Si0.5Ge0.5(100)-(2×1), with one H on each dimer atom, surface Si atom (bonded to 3 Ge, and to O of the adsorbate; level with the adsorbate-free surface's top heavy atom) beside reacted butanal (turned into C4H9O (with H from the slab, on Si)), coverage 0.82 per nm²
functional: r2SCAN+rVV10
remark: one random arrangement of the alloy; other products may be lower
shortest bond length Si-Ge: 2.40 Å
longest bond length Si-Ge: 2.44 Å
bond length Si-O (to the adsorbate): 1.65 Å